Computed values

Compound; Symmetry; System; Theory; Remark; Result
monoclinic hafnium oxide; -; lanthanum-vacancy pair (La_Hf–V_O), charge +1, on the O site with 3 Hf at 2.04 to 2.14 Å, atom: Hf with 6 O at 2.02 to 2.15 Å, 2.3 Å from the defect; r2SCAN ΔSCF; "such values missed their lab check, which had only other elements; the frozen core may make Hf's shifts 10 to 20% too large"; "Hf 4f core-level shift relative to the perfect crystal 0.46 eV; initial-state term of ΔEB(Hf 4f) (defective minus perfect crystal) 0.44 eV; core-hole screening component of the hafnium 4f XPS chemical shift vs. the defect-free crystal 0.02 eV"
amorphous HfO2/amorphous Al2O3 heterostructure; -; "Hf atom (bonded to 6 O at 1.99 to 2.71 Å; 2.2 Å from the defect's centre; 0.7 Å into the amorphous HfO2 from the interface) at an O vacancy (charge +2; 0.3 Å into the amorphous Al2O3 from the interface) in a stack"; HSE06 ΔSCF; "atoms' shifts narrowly missed their lab check; one small model of the interface; includes a wider rearrangement of the stack; atoms move off their sites; the defect has rebonded away from its first site; the frozen core made Hf's shifts 21% too large in test molecules; not converged with the cell's size"; Hf 4f binding energy shift relative to the average inside the defect-free amorphous HfO2 0.87 eV
m-HfO2(001) on a-SiO2; -; "Hf atom (bonded to 7 O at 2.04 to 2.48 Å; 2.5 Å from the defect's centre; 1.5 Å into the monoclinic HfO2 from the interface) at an O vacancy (charge +2; 0.2 Å into the monoclinic HfO2 from the interface) in a stack"; HSE06 ΔSCF; "atoms' shifts narrowly missed their lab check; one small model of the interface; includes a wider rearrangement of the stack; atoms move off their sites; the defect has rebonded away from its first site; not converged with the cell's size; the frozen core made Hf's shifts 21% too large in test molecules"; Hf 4f core-level shift relative to the same atom in the defect-free structure 0.75 eV
HfZrO4; Pc; Mg on Hf's site, polar orthorhombic phase, Hf and Zr in alternate (001) planes, charge -2, atom: Hf with 7 O at 2.05 to 2.28 Å, 3.6 Å from the defect; HSE06 ΔSCF on r2SCAN geometries; "such values missed their lab check, which had only other elements; the frozen core may make Hf's shifts 10 to 20% too large"; Hf 4f core-level shift relative to the perfect crystal -0.44 eV
TiN(001)/amorphous HfO2/TiN(001) with an excess of 5.2 O atoms nm⁻²; -; "Hf atom (bonded to 5 O at 1.89 to 2.12 Å; 3.5 Å from the defect's centre; 3.4 Å into the amorphous HfO2 from the electrode's outer plane) at La on Hf's site (2.9 Å into the amorphous HfO2 from the electrode's outer plane) in a stack"; LAK ΔSCF on r2SCAN geometries; "atoms' shifts narrowly missed their lab check; one small model of the interface; the stack has a lower, rebuilt form; includes a wider rearrangement of the stack; atoms move off their sites; the shift's zero is unsure by a few tenths of an eV; the frozen core made Hf's shifts 21% too large in test molecules"; Hf 4f BE shift (reference: mean peak position in defect-free amorphous HfO2, 3–5.5 Å from the metal) -0.80 eV
amorphous HfO2/amorphous InGaZn4O7 heterostructure; -; "Hf atom (bonded to 6 O at 2.00 to 2.17 Å; 5.7 Å into the amorphous HfO2 from the interface) in a stack"; PBEsol ΔSCF on HSE06 geometries; "atoms' shifts narrowly missed their lab check; one small model of the interface; the frozen core made Hf's shifts 21% too large in test molecules"; "ΔEB(Hf 4f) referenced to the average line position inside the a-HfO2 layer 0.00 eV; Hf 4f binding-energy shift in the initial-state approximation, referenced to the mean line inside the amorphous HfO2 layer -0.02 eV; core-hole screening contribution to the Hf 4f shift with respect to the average line in the interior of the amorphous HfO2 0.02 eV"